Simulation summary

At the HSE06 + spin-orbit coupling level, holes in SnTaF7 (tin tantalum fluoride) (P2_1/m) shows a thermopower at 600 K for a doping level of 1e+18 cm⁻³ of 804 μV/K, a thermopower at 600 K for a doping level of 1e+19 cm⁻³ of 606 μV/K, a thermopower at 600 K for a doping level of 1e+20 cm⁻³ of 407 μV/K and a thermopower at 600 K for a doping level of 1e+21 cm⁻³ of 206 μV/K.